Calculated properties

| crystal | space group | system | functional | remark | result |
|---|---|---|---|---|---|
| BaO3Sn2 | C2/c | antimony on the tin site | r²SCAN with HSE06 band edges | further charges may be stable | emission FWHM at 300 K for hole capture in charge state 0 0.37 eV |
| potassium beryllium phosphate | Pna21 | missing potassium atom | r²SCAN with HSE06 band edges | further charges may be stable | free-to-bound emission linewidth at 300 K (electron capture in charge state 0) 0.89 eV |
| In2O7Ti2 | C2/m | titanium-on-indium antisite | r²SCAN with HSE06 band edges | further charges may be stable | emission FWHM at 300 K for hole capture in charge state 0 0.67 eV |
| Ge7Si25 | P1 | missing silicon atom, 1a (0.87, 0.88, 0.13) | r²SCAN with HSE06 band edges | further charges may be stable | emission FWHM at 300 K for hole capture in charge state -2 0.24 eV |
| AsInLi4O6 | C2 | silicon on the arsenic site | r²SCAN with HSE06 band edges | further charges may be stable | free-to-bound emission linewidth at 300 K (electron capture in charge state 0) 0.79 eV |
| K6O7Si2 | P21/c | missing potassium atom, atomic position 4e: 0.47, 0.15, 0.09 | r²SCAN with HSE06 band edges | further charges may be stable | free-to-bound emission linewidth at 300 K (electron capture in charge state 0) 0.73 eV |
| PtIn6Ge2O9 | Fm-3m | interstitial O | r²SCAN with HSE06 band edges | - | emission FWHM at 300 K for hole capture in charge state -1 0.50 eV |
| Cd4OS3 | Pmn21 | nitrogen on the oxygen site | r²SCAN with HSE06 band edges | - | emission FWHM at 300 K for hole capture in charge state -1 0.29 eV |